vdW-DF-cx run on (110)-oriented monoclinic TlInF3 surface (space group C2/m, no. 12), 12.5 Å thin film finished: E_vac − E_CBM = 3.4 eV